Relaxed structures from a DFT study of Si on La's site next to interstitial H in La2O3 (P-3m1)

They can include metastable forms, forms that only their symmetry keeps from distorting, and reference structures, such as a clean host or a free molecule. Many lattices were held, and may come from another functional. Learned potentials proposed many of the starting structures, and made any amorphous part.

A supercell with the defect (1 H, 27 La, 42 O and 1 Si atoms), relaxed in r2SCAN:
71
Lattice="9.8381 -3.408 0 1.9676 -10.224 -6.127 -1.9676 10.224 -6.127" pbc="T T T"
La 1.932 -1.153 -10.794
La 5.897 -1.191 -10.751
La 7.855 -4.569 -10.706
O 1.954 1.126 -10.159
O 5.939 1.155 -10.15
O 3.907 -2.299 -10.07
O 9.832 -5.737 -9.987
O 7.946 -2.268 -10.036
O 3.921 2.283 -8.369
O 3.94 -4.52 -8.315
O 1.94 -1.137 -8.307
O 5.905 -1.13 -8.298
O 7.769 2.346 -8.306
O 0.022 2.38 -8.252
O 9.868 -8.011 -8.2
O 7.808 -4.562 -8.192
La 3.933 -2.252 -7.658
La 7.894 -2.262 -7.686
La 1.957 1.135 -7.711
La 5.877 1.151 -7.703
La 3.974 4.567 -7.69
La -0.015 4.741 -7.716
La 7.836 -9.169 -7.575
La 5.809 -5.769 -7.591
La 2.051 -5.739 -7.608
La 9.805 -5.705 -7.631
O 7.669 -6.965 -6.293
O 10.019 -10.359 -6.246
O 0.015 0.105 -6.201
O 3.922 0.089 -6.183
O 6.206 -10.443 -6.057
O 2.013 -3.34 -6.085
O 7.87 0.092 -6.066
O 2.023 3.431 -6.088
O 5.828 3.378 -6.089
O -0.066 6.932 -6.132
O 3.895 -6.416 -5.995
O 5.893 -3.314 -6.04
O 7.586 6.524 -6.031
O 4.003 6.742 -6.012
La -0.001 2.348 -4.874
La 3.968 2.288 -4.78
La 5.888 -7.953 -4.69
La 7.8 -4.427 -4.666
La 1.961 -1.226 -4.68
La 1.992 -7.914 -4.643
La 9.86 -7.887 -4.585
La 3.921 -4.456 -4.572
La 5.971 -1.084 -4.602
La 7.862 2.262 -4.551
La 2.016 5.664 -4.611
O 9.727 -5.59 -4.136
O 1.944 1.151 -4.063
O 5.929 -5.666 -3.99
O 3.998 -2.06 -3.967
O 1.915 -5.665 -3.944
O 8.013 -2.163 -3.929
O 0.011 4.484 -3.92
O 5.835 1.205 -3.839
O 3.897 4.411 -3.844
H 1.952 -3.014 -2.861
Si 1.955 1.174 -2.39
O 7.878 -4.51 -2.254
O 5.994 -1.201 -2.161
O 4.023 -4.477 -2.114
O 1.935 -0.441 -2.068
O 0.568 1.985 -2.033
O 3.36 1.951 -2.041
La 9.897 -5.575 -1.575
La 3.883 -2.144 -1.561
La 8.007 -2.31 -1.483

A supercell with the defect (1 H, 27 La, 42 O and 1 Si atoms), relaxed in HSE06:
71
Lattice="9.8381 -3.408 0 1.9676 -10.224 -6.127 -1.9676 10.224 -6.127" pbc="T T T"
La 1.909 -1.169 -10.776
La 7.847 -4.571 -10.703
La 5.889 -1.202 -10.74
La 0.019 2.329 -10.743
O 1.951 1.122 -10.168
O 3.897 -2.291 -10.065
O 5.947 1.153 -10.149
O 9.823 -5.751 -9.979
O 7.951 -2.27 -10.036
O 3.92 2.283 -8.381
O 3.948 -4.507 -8.313
O 1.925 -1.138 -8.307
O 5.903 -1.132 -8.299
O 7.768 2.345 -8.301
O 0.021 2.393 -8.253
O 9.87 -8.012 -8.19
O 7.806 -4.564 -8.19
La 7.898 -2.267 -7.694
La 3.927 -2.242 -7.667
La 1.954 1.135 -7.722
La 5.868 1.149 -7.709
La 3.967 4.563 -7.697
La -0.01 4.76 -7.72
La 7.832 -9.18 -7.578
La 5.806 -5.779 -7.596
La 2.06 -5.739 -7.611
La 9.796 -5.708 -7.641
O 10.073 -10.389 -6.258
O 7.622 -6.999 -6.317
O -0.005 0.133 -6.217
O 3.912 0.106 -6.21
O -0.076 6.968 -6.155
O 6.252 -10.458 -6.085
O 2.019 -3.321 -6.073
O 2.031 3.439 -6.084
O 5.788 3.359 -6.088
O 3.883 -6.384 -6.007
O 5.909 -3.292 -6.008
O 7.872 0.092 -6.041
O 7.574 6.477 -6.041
O 3.996 6.718 -5.966
La -0.004 2.356 -4.879
La 3.967 2.285 -4.775
La 5.898 -7.95 -4.674
La 1.957 -1.233 -4.679
La 9.868 -7.878 -4.559
La 3.924 -4.447 -4.57
La 7.791 -4.41 -4.646
La 5.981 -1.094 -4.585
La 2.033 5.661 -4.592
La 7.855 2.244 -4.528
O 9.716 -5.59 -4.152
O 1.935 1.146 -4.086
O 5.926 -5.666 -3.99
O 3.993 -2.047 -3.965
O 1.917 -5.651 -3.933
O 8.022 -2.162 -3.918
O 0.013 4.492 -3.92
O 5.836 1.196 -3.832
O 3.897 4.405 -3.832
H 1.942 -3.015 -2.879
Si 1.949 1.17 -2.418
O 7.867 -4.511 -2.253
O 6.005 -1.218 -2.162
O 4.023 -4.468 -2.119
O 1.929 -0.443 -2.096
O 3.35 1.947 -2.07
O 0.567 1.981 -2.056
La 9.895 -5.572 -1.578
La 3.878 -2.135 -1.573
La 8.022 -2.31 -1.488

A supercell with the defect (1 H, 27 La, 42 O and 1 Si atoms), relaxed in PBEsol:
71
Lattice="9.8381 -3.408 0 1.9676 -10.224 -6.127 -1.9676 10.224 -6.127" pbc="T T T"
La 1.902 -1.174 -10.773
La 7.842 -4.57 -10.706
La 5.891 -1.206 -10.741
La 0.02 2.333 -10.737
O 1.953 1.12 -10.161
O 3.894 -2.286 -10.061
O 5.943 1.153 -10.139
O 9.818 -5.749 -9.977
O 7.954 -2.269 -10.032
O 3.919 2.285 -8.381
O 3.95 -4.507 -8.314
O 1.921 -1.145 -8.31
O 5.906 -1.138 -8.3
O 7.769 2.343 -8.301
O 0.023 2.395 -8.251
O 9.869 -8.012 -8.201
O 7.799 -4.565 -8.196
La 7.904 -2.27 -7.692
La 3.927 -2.238 -7.667
La 1.956 1.127 -7.719
La 5.865 1.145 -7.706
La 3.966 4.563 -7.695
La -0.007 4.768 -7.717
La 7.835 -9.179 -7.579
La 5.805 -5.785 -7.595
La 2.058 -5.737 -7.611
La 9.787 -5.709 -7.639
O 10.08 -10.388 -6.26
O 7.624 -6.998 -6.318
O -0.01 0.124 -6.229
O 3.913 0.104 -6.233
O -0.083 6.981 -6.164
O 6.265 -10.457 -6.095
O 2.012 -3.325 -6.062
O 2.036 3.447 -6.078
O 5.783 3.365 -6.092
O 3.877 -6.379 -6.01
O 5.908 -3.292 -5.991
O 7.874 0.093 -6.03
O 7.572 6.474 -6.047
O 3.991 6.718 -5.944
La -0.003 2.364 -4.887
La 3.967 2.288 -4.782
La 5.903 -7.949 -4.667
La 1.951 -1.239 -4.684
La 9.872 -7.875 -4.554
La 3.922 -4.441 -4.571
La 7.786 -4.408 -4.646
La 5.986 -1.097 -4.588
La 2.038 5.663 -4.593
La 7.854 2.242 -4.531
O 9.712 -5.588 -4.134
O 1.936 1.141 -4.108
O 5.922 -5.669 -3.985
O 3.99 -2.045 -3.963
O 1.921 -5.653 -3.925
O 8.026 -2.162 -3.921
O 0.014 4.497 -3.922
O 5.837 1.194 -3.838
O 3.896 4.404 -3.831
H 1.942 -3.04 -2.892
Si 1.95 1.168 -2.426
O 7.86 -4.503 -2.253
O 6.009 -1.217 -2.167
O 4.024 -4.46 -2.119
O 1.93 -0.462 -2.107
O 0.557 1.989 -2.065
O 3.366 1.951 -2.078
La 9.892 -5.572 -1.576
La 3.875 -2.129 -1.574
La 8.03 -2.303 -1.492

A supercell with the defect (1 H, 27 La, 42 O and 1 Si atoms), relaxed in RPBE:
71
Lattice="9.8381 -3.408 0 1.9676 -10.224 -6.127 -1.9676 10.224 -6.127" pbc="T T T"
La 1.928 -1.155 -10.803
La 5.893 -1.194 -10.755
La 7.854 -4.57 -10.711
O 1.953 1.124 -10.176
O 5.939 1.154 -10.158
O 3.902 -2.301 -10.072
O 9.831 -5.743 -9.993
O 7.947 -2.266 -10.045
O 3.918 2.283 -8.379
O 3.945 -4.515 -8.308
O 1.937 -1.135 -8.312
O 5.905 -1.131 -8.3
O 7.766 2.345 -8.305
O 0.024 2.385 -8.255
O 9.872 -8.01 -8.197
O 7.809 -4.558 -8.194
La 7.897 -2.26 -7.692
La 3.93 -2.246 -7.66
La 1.957 1.134 -7.718
La 5.871 1.15 -7.706
La 3.973 4.563 -7.693
La -0.014 4.748 -7.721
La 7.842 -9.172 -7.572
La 5.814 -5.768 -7.589
La 2.053 -5.736 -7.606
La 9.804 -5.705 -7.634
O 10.023 -10.358 -6.251
O 7.672 -6.967 -6.301
O 0.012 0.112 -6.205
O 3.923 0.097 -6.192
O 6.205 -10.446 -6.061
O 2.012 -3.331 -6.083
O 7.869 0.092 -6.061
O 2.027 3.434 -6.088
O 5.819 3.371 -6.093
O -0.067 6.93 -6.139
O 3.895 -6.417 -5.994
O 5.903 -3.304 -6.031
O 7.591 6.517 -6.031
O 3.996 6.732 -6.001
La 0.001 2.352 -4.882
La 3.97 2.285 -4.78
La 5.888 -7.953 -4.699
La 1.993 -7.911 -4.65
La 7.799 -4.419 -4.665
La 1.958 -1.231 -4.676
La 9.858 -7.885 -4.587
La 3.923 -4.455 -4.577
La 5.978 -1.086 -4.602
La 7.863 2.256 -4.552
La 2.022 5.662 -4.611
O 9.723 -5.589 -4.135
O 1.942 1.15 -4.058
O 1.913 -5.662 -3.95
O 5.933 -5.666 -3.996
O 3.998 -2.057 -3.969
O 8.021 -2.158 -3.923
O 0.013 4.483 -3.919
O 5.836 1.203 -3.836
O 3.9 4.406 -3.839
H 1.951 -3.017 -2.861
Si 1.956 1.174 -2.371
O 7.875 -4.51 -2.249
O 5.997 -1.207 -2.156
O 4.025 -4.477 -2.119
O 1.937 -0.455 -2.047
O 0.56 1.989 -2.002
O 3.374 1.954 -2.018
La 9.897 -5.578 -1.572
La 3.88 -2.146 -1.561
La 8.01 -2.308 -1.48
